crystal, space group, system, functional, remark, highest zone-center phonon [cm⁻¹]
K4SeSO6, P3m1, -3% biaxial strain in the (0001) plane, r2SCAN+D3(BJ), without LO-TO splitting, 982